Computed values

At the optB86b-vdW level, the (11-20) surface of hexagonal La2O2S [P-3m1] (6.1 Å film) shows a valence band maximum below the vacuum level of 4.17 eV.
According to PBE+D3, N_O in α-quartz germanium oxide (1 out of 18) (remark: doubtful: it includes the strain energy of another functional's geometry) has an energy of substitution of 3.99 eV.
According to LDA, Va_Ga[0] (site 1 of 3) in ordered In0.5Ga0.5N [P3m1] (36-atom supercell, referenced to the pure elements) (remark: doubtful: it includes the strain energy of another functional's geometry) has an energy of formation of 7.54 eV.
At the PBE level, FeCoNi(11-20) surface [P3m1] (6.1 Å thick layer) shows a DOS near E_F (about ±0.2 eV) of 1.188 states/eV per atom, a spin polarisation near the Fermi level of -71.51 % and a largest on-site spin moment of 2.905 μB.
According to LDA, the (110) surface of RuNiAl2 [P4/mmm] (6.3 Å film) (remark: doubtful: it includes the strain energy of another functional's geometry) has an E_surf of 2.45 J m⁻².
At the PBEsol level, Sr2HfRuO6 [I4/m] shows a DOS near E_F (about ±0.4 eV) of 0.295 states/eV per atom, a spin polarisation near the Fermi level of -63.76 % and a largest on-site spin moment of 1.058 μB.
At the PET-OMAD-S (machine-learned potential) level, the (11-20) surface of B2AsSb [R3m] (7.1 Å film) shows an E_surf of 1.29 J m⁻².
According to PBE, Mo_Nb in HfNbW2C3 [R3m] (1 out of 4) has a DOS near E_F (about ±0.4 eV) of 0.337 states/eV per atom.